Computed values

DFT (PBEsol) run on Mg2LaNi (Cmcm), (001) surface, 16.5 Å film finished: calculated band gap = 0.00 eV
DFT (PBE) run on HfTiVN3 (Imm2), (010) surface, 4.4 Å film finished: calculated band gap = 0.00 eV
DFT-LDA run on wurtzite ZnO (No. 186) finished: calculated band gap = 0.73 eV; vs lab value: band gap 3.3 eV (298 K)
DFT (PBEsol) run on CoPdGe2(001) (No. 4), 14.6-Å-thick slab finished: calculated band gap = 0.00 eV